compound; symmetry; system; theory; remark; result
KPtO₆I; P312, No. 149; nitrogen atom occupying an oxygen lattice site, 1 out of 18; r2SCAN; -; "total magnetization of the cell 1 μ_B; largest on-site spin moment 0.644 μ_B"
FeGa₃; P4₂/mnm, No. 136; rhodium atom occupying a gallium lattice site (2-fold site), 1 out of 24; r2SCAN; doubtful: the moment doesn't fit the electron count, so bands are partly filled on this k-mesh; "total magnetization of the cell 2.665 μ_B; largest on-site spin moment 1.466 μ_B"
orthorhombic perovskite SrSnO₃; Pnma, No. 62; rubidium atom occupying a strontium lattice site, 1 out of 8; r2SCAN; doubtful; "total magnetization of the cell 0.227 μ_B; largest on-site spin moment 0.019 μ_B"
Ca2SnO4; Pbam; Mn substituting for Ca, 1 in 8; mTASK; -; "total magnetization of the cell 5 μ_B; largest on-site spin moment 4.687 μ_B"
Mg₂Cd₃ZnS₆; P3m1, No. 156; silver atom occupying a cadmium lattice site (site 1 of 3), 1 out of 12; HSE06; doubtful; "total magnetization of the cell 0.000 μ_B; largest on-site spin moment 0.000 μ_B"
Tl2ZrCl4Br2; C2/m; S substituting for Br, 1 in 8; LDA; -; "total magnetization of the cell 1 μ_B; largest on-site spin moment 0.826 μ_B"
ilmenite-type LiNbO3; R-3; Ba substituting for Nb, 1 in 8; PBEsol; -; "total magnetization of the cell 3 μ_B; largest on-site spin moment 0.494 μ_B"
Heusler Co₂MnGa; Fm3̄m, No. 225; gold atom occupying a manganese lattice site, 1 out of 8; r2SCAN; doubtful; total magnetization of the cell 35.66 μ_B